formula	space group	case	functional	density of states within about 0.4 eV of the Fermi energy [states/eV per atom]
hcp Ag	No. 194	indium substitutional, 6.25% In-doped	PBE	0.274